We ran DFT-PBEsol on a phosphorus dopant on a nitrogen site (P_N) (4-fold site) in NaHCN₂ [Pbcm, orthorhombic] (x_P = 6.25%) and found that its cell parameter a is 3.510 Å, its length of lattice vector c is 6.589 Å, its average distance from the dopant site to its nearest neighbor is 1.426 Å and its relative change in volume per atom is 4.742 %.